{"compound": "a-SiO2/a-InGaZnO4 stack (model 2)", "system": "Si atom (bonded to 4 O at 1.58 to 1.72 Å; 2.9 Å from the defect's centre; 1.3 Å into the amorphous SiO2 from the interface) at an O vacancy (charge +2; 2.9 Å into the amorphous SiO2 from the interface) in a stack", "method": "r2SCAN ΔSCF on HSE06 geometries", "remark": "atoms' shifts narrowly missed their lab check; one small model of the interface; includes a wider rearrangement of the stack; atoms move off their sites; the frozen core made Si's shifts 12% too large in test molecules; not converged with the cell's size", "EB(Si 2p, with defect) − EB(Si 2p, same atom without defect) [eV]": 1.03}
{"compound": "coherently strained Si0.5Ge0.5 on (001) silicon", "system": "Si atom (bonded to 2 Si at 2.33 Å and 2 Ge at 2.38 to 2.39 Å; 2.7 Å from the defect's centre; 7.8 Å into the Si0.5Ge0.5 from the interface) at interstitial H (charge -1; 7.5 Å into the Si0.5Ge0.5 from the interface) in a stack", "method": "r2SCAN ΔSCF on HSE06 geometries", "remark": "atoms' shifts narrowly missed their lab check; one small model of the interface; the frozen core made Si's shifts 12% too large in test molecules", "Si 2p BE shift (reference: mean line position inside defect-free Si0.5Ge0.5) [eV]": -0.41}
{"compound": "Si4O5N2/Si(001) interface", "system": "Si atom (bonded to 1 O at 1.59 Å and 3 Si at 2.35 to 2.36 Å; bonded to the added O; 0.9 Å into the Si from the interface) at a Si dangling bond (backed by three Si, a model of the Pb1 centre) with added O (charge -1; 0.2 Å into the Si from the interface) in a stack", "method": "HSE06 ΔSCF", "remark": "atoms' shifts narrowly missed their lab check; one small model of the interface; the frozen core made Si's shifts 12% too large in test molecules", "Si 2p binding energy minus its mean over interior atoms of the silicon without the defect [eV]": 0.00}
{"compound": "amorphous SiO2 capped with amorphous Hf0.5Zr0.5O2", "system": "Si atom (bonded to 1 H at 1.43 Å and 3 O at 1.60 to 1.64 Å; bonded to the added H; 3.0 Å into the amorphous SiO2 from the interface) at interstitial H (charge -1; 2.5 Å into the amorphous SiO2 from the interface) in a stack", "method": "PBEsol ΔSCF on HSE06 geometries", "remark": "atoms' shifts narrowly missed their lab check; one small model of the interface; the frozen core made Si's shifts 12% too large in test molecules; not converged with the cell's size", "EB(Si 2p, with defect) − EB(Si 2p, same atom without defect) [eV]": -0.90, "contribution of initial-state effects to the silicon 2p XPS shift compared with the same atom without the defect [eV]": -0.98}
{"compound": "SiO2 on the polar faces of 4H-SiC", "system": "Si atom (bonded to 3 C at 1.83 to 1.88 Å and 1 N at 1.90 Å; bonded to the added N; 1.0 Å into the 4H-SiC from the interface at the Si face (0001) of 4H-SiC) at a C dangling bond (backed by three Si, a C adatom over a second-layer C) with N in place of the C (charge +2; 0.1 Å into the 4H-SiC from the interface at the Si face (0001) of 4H-SiC) in a stack", "method": "r2SCAN ΔSCF on HSE06 geometries", "remark": "atoms' shifts narrowly missed their lab check; one small model of the interface; a final state kept from drawing electrons into an empty level; the frozen core made Si's shifts 12% too large in test molecules", "EB(Si 2p, with defect) − EB(Si 2p, same atom without defect) [eV]": 2.17}
{"compound": "Si3N4/Al0.25Ga0.75N (polar faces)", "system": "Si atom (bonded to 3 N at 1.64 to 1.69 Å; 2.1 Å from the defect's centre; 1.8 Å into the amorphous Si3N4 from the interface at the metal face (0001) of Al0.25Ga0.75N) at an N vacancy (charge +3; 1.2 Å into the amorphous Si3N4 from the interface at the metal face (0001) of Al0.25Ga0.75N) in a stack", "method": "HSE06 ΔSCF", "remark": "atoms' shifts narrowly missed their lab check; one small model of the interface; the frozen core made Si's shifts 12% too large in test molecules", "Si 2p CLS vs. mean BE inside defect-free a-Si3N4 [eV]": 1.51}
{"compound": "SiO2 with an underlying Si3N4 layer", "system": "Si atom (bonded to 3 N at 1.75 to 1.79 Å and 1 Si at 2.43 Å; 1.5 Å from the defect's centre; 0.5 Å into the amorphous Si3N4 from the interface) at an O vacancy (charge 0; 0.3 Å into the amorphous Si3N4 from the interface) in a stack", "method": "HSE06 ΔSCF", "remark": "atoms' shifts narrowly missed their lab check; one small model of the interface; the frozen core made Si's shifts 12% too large in test molecules", "EB(Si 2p, with defect) − EB(Si 2p, same atom without defect) [eV]": -0.57}
{"compound": "strained Si pseudomorphic on Si0.75Ge0.25(001)", "system": "Si atom (bonded to 4 Si at 2.35 to 2.37 Å; 2.9 Å from the defect's centre; 7.6 Å into the Si0.75Ge0.25 from the interface) at interstitial H (charge -1; 7.7 Å into the Si0.75Ge0.25 from the interface) in a stack", "method": "PBEsol ΔSCF on HSE06 geometries", "remark": "atoms' shifts narrowly missed their lab check; one small model of the interface; the frozen core made Si's shifts 12% too large in test molecules", "Si 2p BE shift (reference: mean line position inside defect-free Si0.75Ge0.25) [eV]": -0.25, "Si 2p core-level shift in the initial-state approximation, relative to the average for atoms inside the Si0.75Ge0.25 in the absence of the defect [eV]": -0.28, "ΔEB(Si 2p), final-state component, referred to the average line inside the Si0.75Ge0.25 in the defect-free structure [eV]": 0.03}